DFT results

r2SCAN predicts that La2NiAu in Pmn21 has an optical absorption per unit volume of a small spherical particle in water between 400 and 700 nm of 18 μm²/μm³ and an optical absorption per unit volume of a small spherical particle in water between 700 and 1350 nm of 5.1 μm²/μm³.
r2SCAN gives rhombohedral Y2RuAl3 in R-3m, no. 166 an optical absorption per unit volume of a small spherical particle in water between 400 and 700 nm of 18 μm²/μm³ and an optical absorption per unit volume of a small spherical particle in water between 700 and 1350 nm of 5.8 μm²/μm³.
r2SCAN predicts that monoclinic Pd6Cu2In in C2/m, no. 12 has an optical absorption per unit volume of a small spherical particle in water between 400 and 700 nm of 19 μm²/μm³ and an optical absorption per unit volume of a small spherical particle in water between 700 and 1350 nm of 3.8 μm²/μm³.
r2SCAN gives Sc2Cu in Pnma an optical absorption per unit volume of a small spherical particle in water between 400 and 700 nm of 18 μm²/μm³ and an optical absorption per unit volume of a small spherical particle in water between 700 and 1350 nm of 5.6 μm²/μm³.
r2SCAN gives tetragonal Ca2Pt4Sn3Sb in P-4m2, no. 115 an optical absorption per unit volume of a small spherical particle in water between 400 and 700 nm of 29 μm²/μm³ and an optical absorption per unit volume of a small spherical particle in water between 700 and 1350 nm of 4.7 μm²/μm³.
r2SCAN gives rhombohedral Y2Pd3Au3 in R32, no. 155 an optical absorption per unit volume of a small spherical particle in water between 400 and 700 nm of 16 μm²/μm³ and an optical absorption per unit volume of a small spherical particle in water between 700 and 1350 nm of 7.4 μm²/μm³.
r2SCAN predicts that Pd2Al3 in I4/mmm has an optical absorption per unit volume of a small spherical particle in water between 400 and 700 nm of 15 μm²/μm³ and an optical absorption per unit volume of a small spherical particle in water between 700 and 1350 nm of 6.8 μm²/μm³.
r2SCAN gives rhombohedral Y4MgZn2Al in R-3m, no. 166 an optical absorption per unit volume of a small spherical particle in water between 400 and 700 nm of 15 μm²/μm³ and an optical absorption per unit volume of a small spherical particle in water between 700 and 1350 nm of 5.3 μm²/μm³.